## reaction Ru(Me-amd)2(CO)2* → Ru(Me-amd)(CO)2* + Me-amd* on Ru(0001) precovered with 12.6 Si per nm², 1.59 nm² cell, Me-amd: N,N'-dimethylacetamidinate
RPBE//rev-vdW-DF2 results
remark: the layer has a lower arrangement that the search missed; the surface itself rearranges; the search may have missed a lower arrangement of the layer; the path may rise further; only an estimate, as no saddle converged
energy of the transition state relative to the gas-phase reactant: 0.47 eV

## ZnO, As on the O site, total magnetization (μB): 1 for q = +2, 2 for q = +1, metastable minimum for q = +2
HISS results
remark: one charge is never the lowest (negative U); a lower electronic state was found; this method missed its lab check
transition level above valence band (+2/+1): 0.69 eV
transition level below conduction band (+2/+1): 2.77 eV

## Si0.5Ge0.5(100)-(2×1), with one H on each dimer atom, then modified (H replaced by Cl: 6.5 per nm²), recoil ejection of SiCl from the surface, kick along the outward normal to the group SiCl as a whole, which has 3 Si-Ge bonds to the surface and whose Si lies 2.03 Å below the highest atom, 1.22 nm² cell at 0 K
DFT-r2SCAN results
remark: Bader's method divides the host's own bonds unreliably
Bader charge of the kicked Si (before the kick): 1.03 e
mean Bader charge of the Ge bonded to it (before the kick): -0.06 e

## clean (100)-oriented TiN surface, C atom (in CH3; bonded to 3 H, and to Ti of the surface) of the adsorbed product of the step AlMe2Cl → AlMeCl* + Me*, adsorbate coverage of 0.86 per nm²
PBEsol ΔSCF on r2SCAN+rVV10 geometries results
remark: its lab check passed, but had no case like this; the program warned about the relaxation's electronic state; the product may have lower forms
core-level C 1s binding energy (from the Fermi level, calibrated to one measured line): 282.92 eV

## P_Si substituent at a Si dangling-bond site with three N back-bonds near the Si3N4/polar-Al0.25Ga0.75N interfaces, interface 2, Al0.25Ga0.75N (000-1) (N face)/amorphous Si3N4, d = 5.1 Å into the Si3N4
DFT-HSE06 results
remark: one site in one model; a metastable level; a nearby site is lower; a lower state of another sort isn't counted; this method missed its lab check
transition level above valence band of Al0.25Ga0.75N (+1/0): 1.17 eV

## hydroxylated α-Al2O3(0001), with 15.3 bridging OH per nm², band of the rock of CH3 bonded to Si (the 2nd highest in wavenumber of 3 such; 2 modes per cell) at the reacting site before the step O-SiMe3* + Al2Me6 → O-Al2Me5* + SiMe4 (earlier: SiMe3(NMe2) binds at O-H and loses NMe2 as HNMe2), 1.4 nm² cell
r2SCAN+rVV10 results
remark: such values missed their lab check in r2SCAN+rVV10
harmonic wavenumber of the band's lowest mode: 758 cm-1
harmonic wavenumber of the band's highest mode: 763 cm-1

## amorphous sp²-bonded BN, reaction B-N + H2 → B-H + H-N of one molecule with one B-N bond, at one 1.51 Å bond picked for a low transition state and for a low product, with the attacked B bonded to 3 N, and the leaving N to 3 B at angles of 105° and 135° to the bond
transition-state theory on r2SCAN+rVV10 results
remark: not checked against measurements; the glass is a bond-switching model; no tunnelling or back reaction
log10 of the prefactor in s⁻¹ (including the zero-point term, 900 °C): 12.0

## Mo2C [Pbcn], interstitial F (F_{i}) diffusion
DFT-r2SCAN results
remark: not checked against measurements
migration barrier for diffusion along [001] (without zero-point energy): 0.45 eV
migration barrier for diffusion along [001] (with zero-point energy): 0.44 eV

## amorphous In-Ga-Zn oxide (In:Ga:Zn = 1:2:1), Ga atom (bonded to 4 O; 3.50 Å from the defect) at interstitial H (charge -1; as H on metal; nearest metals Ga at 1.6 Å, Ga at 2.7 Å, Zn at 2.7 Å, Zn at 3.0 Å and Zn at 3.3 Å)
HSE06 on r2SCAN geometries results
remark: such values missed their lab check; a learned potential made the glass; usually not the lowest form at this charge
quadrupole coupling C_Q of ⁷¹Ga: -22.5 MHz

## ZnTe [F-43m], Ge on Zn's site, in its lowest form at each charge
DD-r2SCAN results
remark: not checked against measurements
relaxation volume (charge +2, Fermi level at the valence band top): 14.8 Å³
relaxation volume (charge +2, Fermi level at the conduction band bottom): 48.6 Å³
slope of the formation energy with tensile biaxial strain in the (001) plane (charge +2, Fermi level at the valence band top): -43 meV/%
slope of the formation energy with tensile strain under uniaxial stress along [110] (charge +2, Fermi level at the valence band top): -21 meV/%

## amorphous In2O3, O atom (bonded to 4 In; 3.00 Å from the defect) at an O vacancy (charge +2; the missing O was bonded to 3 In; nearest metals In at 2.1 Å, In at 2.2 Å, In at 2.4 Å, In at 2.8 Å and In at 3.3 Å)
HSE06 on r2SCAN geometries results
remark: such values missed their lab check; a learned potential made the glass; the sign means little, as η is near 1
quadrupole coupling C_Q of ¹⁷O: 2.85 MHz

## a-In-Zn-O (cation ratio In:Zn = 5:1), Zn atom (bonded to 5 O; 3.48 Å from the defect) at an O vacancy holding two H (charge +2; as one H on metal and a hydroxyl; the missing O was bonded to 3 In; nearest metals In at 2.0 Å, In at 2.1 Å, In at 2.3 Å, Zn at 3.4 Å and In at 3.6 Å)
HSE06 on r2SCAN geometries results
remark: such values missed their lab check; a learned potential made the glass
quadrupole coupling C_Q of ⁶⁷Zn: -18.4 MHz

## Co substituting for Si at the (113) twin boundary in C54 TiSi2, 1.4 at./nm² of solute, a < b < c
DFT-r2SCAN results
remark: not checked against measurements
segregation energy from the same sort of site in bulk TiSi2 (negative if bound) (most stable site): -2.51 eV

## a-In-Ga-O (cation ratio In:Ga = 1:5), Ga atom (bonded to 4 O; 2.72 Å from the defect) at interstitial H (charge -1; as H on metal; nearest metals Ga at 1.5 Å, Ga at 2.7 Å, Ga at 2.8 Å, Ga at 2.9 Å and Ga at 3.1 Å)
LAK on r2SCAN geometries results
remark: such values missed their lab check; a learned potential made the glass; usually not the lowest form at this charge; the sign means little, as η is near 1
quadrupole coupling C_Q of ⁷¹Ga: -17.1 MHz

## O_i near the a-Hf0.5Zr0.5O2/a-SiO2 interface, site 4.0 Å deep on the a-Hf0.5Zr0.5O2 side of interface 1, coordination 3 Hf + 1 O for q = +2, 1 Hf + 1 Si for q = -2
HISS results
remark: one site in one model; a metastable level in HSE06; includes a wider rearrangement of the stack; not converged with the cell's size; its depth differs with its charge; the same calculation in HSE06 missed its lab check
transition level above valence band of amorphous Hf0.5Zr0.5O2 (-1/-2): 1.32 eV

## AlAs [F-43m], triaxial tension, σ_1 = σ_2 = σ_3
RPBE results
hydrostatic tensile stress (at 0.8% mean linear strain): 1.43 GPa
hydrostatic tensile stress (at 2% mean linear strain): 3.30 GPa
hydrostatic tensile stress (at 4% mean linear strain): 5.75 GPa
hydrostatic tensile stress (at 6% mean linear strain): 7.50 GPa
hydrostatic tensile stress (at 8% mean linear strain): 8.70 GPa
hydrostatic tensile stress (at 10% mean linear strain): 9.47 GPa

## solid C14H29BN2 (SMILES C#CB(N(C(C)C)C(C)C)N(C(C)C)C(C)C), molecular crystal, space group Pbca, 8 formula units per primitive cell
rev-vdW-DF2 results
mean B-C bond length: 1.557 Å
mean B-N bond length: 1.442 Å
shortest intermolecular H-H contact: 2.22 Å
shortest intermolecular C-H contact: 2.81 Å
shortest intermolecular B-H contact: 3.03 Å

## wurtzite GaN (10-10) slab model (space group P63mc, 6 cation layers, no substrate), unpassivated slab, 2×1 in-plane supercell, 1 Al in place of Ga per 33 Å², dopants mid-slab
PBEsol on r2SCAN+rVV10 geometries results
remark: not checked against measurements
solution energy (taking up wurtzite AlN and giving off wurtzite GaN): 0.037 eV per Al
magnitude of the change on doping in the vacuum-level step: 0.01 eV

## a shorted capacitor of tetragonal (P42/nmc) ZrO2 (100) between RuAl(110) electrodes, 8 cation planes thick, clamped to the polar phase's lattice, pseudocubic indices, fourfold axis in the plane along the polar phase's long axis, CsCl-type RuAl strained to fit the film, abrupt single-domain model
RPBE on r2SCAN+rVV10 geometries results
remark: not checked against measurements
energy relative to the same capacitor with a polar film: 46 meV per formula unit
part of the energy relative to the polar capacitor that comes from the two interfaces and the field: 0.03 J/m²

## gas-phase dissociation Ir(iPr-amd)(C2H4)⁻ → Ir(iPr-amd)⁻ (rearranged) + C2H4, iPr-amd: N,N'-diisopropylacetamidinato
ωB97M-V//ωB97X-D3(BJ) results
remark: not checked against measurements; includes a large, rough spin-orbit shift; a ground state's spin is unsure
dissociation energy at 0 K: 2.88 eV

## ZrSiO4 [I41/amd], H–F defect pair (H_{i}–F_{O}), charge state +1, total spin 1/2, approximate point group C1
DFT-HSE06 results
remark: this charge is never the stable one
net spin on all the F atoms: 0.04 electrons
net spin on all the H atoms: 0.01 electrons
net spin on all the O atoms: 0.19 electrons
net spin on all the Si atoms: 0.02 electrons
net spin on all the Zr atoms: 0.75 electrons

## amorphous indium gallium zinc oxide with an atomic ratio of In:Ga:Zn = 2:1:2, In atom (neighbours O at 2.04, 2.06, 2.18, 2.19 and 2.22 Å; nearest metal Zn at 3.12 Å; 2.68 Å from the defect) at interstitial H (charge +1; as a hydroxyl; nearest metals Zn at 2.5 Å, In at 2.7 Å, Zn at 2.7 Å, In at 2.8 Å and In at 3.5 Å)
DFT-r2SCAN results
remark: such values missed their lab check, which had only other elements; a learned potential made the glass; includes a lasting rearrangement of the glass
quadrupole coupling C_Q of ¹¹⁵In: -223 MHz
field-gradient asymmetry η: 0.27

## wurtzite AlN with Si on 8.33% of the cation sites and C on 8.33% of the anion sites, stress-free, one quasi-random Al44Si4C4N44 cell, lowest unconstrained path found for polarization reversal in 48 formula units
DFT-PBEsol results
remark: not checked against measurements
switching barrier: 95.8 meV per formula unit

## a-In-Ga-O (cation ratio In:Ga = 1:1), O atom (bonded to 2 In and 1 Ga; 2.64 Å from the defect) at an O vacancy holding one H (charge -1; as H on metal; the missing O was bonded to 3 In and 1 Ga; nearest metals Ga at 1.5 Å, In at 2.4 Å, In at 2.4 Å, In at 2.5 Å and Ga at 3.6 Å)
DFT-r2SCAN results
remark: not checked against measurements; a learned potential made the glass; it may ionize in a larger cell; metals trap two of the electrons, and in HSE06 such forms are almost never as stable as charge +1; without the cell's charged background, about 0.2 eV higher per unit of positive charge; with the core hole its sign may differ
initial-state O 1s binding-energy shift (relative to its element's mean in the defect-free film): 0.18 eV
initial-state O 1s binding-energy shift (relative to the same atom without the defect): 0.44 eV

## Si3H8 adsorbed on Ni/Si-terminated NiSi(111) precovered with 1.9 dmap per nm², 1.54 nm² cell, dmap: 1-dimethylamino-2-propoxide
rev-vdW-DF2 results
remark: this method missed its lab check on clean surfaces; an adsorbed state may be short-lived; it may split as it lands; the layer has a lower arrangement that the search missed
adsorption energy (negative if bound): -0.62 eV

## cubic Y2O3, Si on the Y site, charge 0, spin 1/2, on the Y site with 6 O at a mean 2.28 Å, about C1 symmetry, nucleus: Si with 4 O at 1.66 to 1.69 Å, part of the defect, 3.77 Å from the atom with the most spin
DD-PBE0 on HSE06 geometries results
remark: this charge is never the stable one; the isotropic part lacks core polarization
isotropic ²⁹Si hyperfine coupling a: -23.2 MHz
axial ²⁹Si hyperfine coupling b (A∥ = a + 2b): -0.79 MHz

## m-HfO2, H–Y defect pair (H_{i}–Y_{Hf}), total magnetization (μB): 1 for q = -1, 0 for q = -2, metastable minimum for q = -1
DFT-r2SCAN results
remark: one charge is never the lowest (negative U); the pair isn't bound at some charges
mass-weighted displacement ΔQ between the charge states (-1/-2): 4.05 amu^½ Å
largest displacement of an atom between the charge states (-1/-2): 0.46 Å

## a rearranged form of α-cristobalite SiO2(101) with NH2, after adsorbing 0.6 HF per nm², 1.63 nm² cell
r2SCAN+rVV10 results
remark: the surface is metastable, as it has a lower form
highest occupied level of the slab's upper half (relative to vacuum): -5.81 eV
lowest unoccupied level of the slab's upper half (relative to vacuum): -0.54 eV

## ordered Mg0.5Zn0.5O [Pmc21], Cl on the O site, ordered alloy, Wyckoff position 2a, neighbors: 2 Mg + 2 Zn, mean distance 1.98 Å
DD-RSH-CAM + a hydrogenic model with r2SCAN's band mass results
remark: the host's gap may be too wide; this method missed its lab check
transition level above valence band (+1/0): 5.65 eV
transition level below conduction band (+1/0): 0.08 eV

## clean (100) facet of the cubic polymorph of TaN (distorted structure), surface Ta atom (bonded to 5 N, and to I of the adsorbate; 0.6 Å below the adsorbate-free surface's top heavy atom; one of 2 alike) beside intact adsorbed SiH2I2, adsorbate coverage of 0.65 per nm²
PBEsol ΔSCF on r2SCAN+rVV10 geometries results
remark: its lab check passed, but had no case like this; the thin slab distorts; the surface is metastable, as it has a lower form; the slab is probably too thin, so it may be 0.4 eV off; its calibration, in a metal, may not carry over; at best metastable, as a reacted form is lower
core-level Ta 4f7/2 binding energy (from the Fermi level, calibrated to one measured line): 23.71 eV

## AlN, N–Ge defect pair (N_{i}–Ge_{Al}), charge -1, spin 1/2, about Cs symmetry, nucleus: Ge with 4 N at 1.79 to 2.03 Å, part of the defect and with the most spin
DD-PBE0 on HSE06 geometries results
remark: this charge is never the stable one; the isotropic part lacks core polarization
isotropic ⁷³Ge hyperfine coupling a: -400 MHz
axial ⁷³Ge hyperfine coupling b (A∥ = a + 2b): -13.9 MHz

## (110) face of GaAs with no preadsorbed species, etch step *AsH2 + *AsH → *As + AsH3(g) (AsH3 forming from AsH2 and a neighbouring AsH; once the site has reacted with 3 HCl), in-plane cell area of 1.35 nm²
rev-vdW-DF2//r2SCAN+rVV10 results
remark: not checked against measurements; a better way to the gas may need less; the product's form varies between like surfaces
desorption energy of the gaseous product: 0.63 eV